{"compound": "an O vacancy with 2 N in place of 2 O beside it near the interface of orthorhombic Hf0.5Zr0.5O2(100) on amorphous Al2O3", "system": "0.0 Å into the amorphous Al2O3 from interface 1", "method": "TASK", "remark": "one site in one model; a metastable level in HSE06; the defect moves or rebonds away from this site; includes a wider rearrangement of the stack; the same calculation in HSE06 missed its lab check", "transition level above valence band of orthorhombic Hf0.5Zr0.5O2 (+1/0) [eV]": 2.04}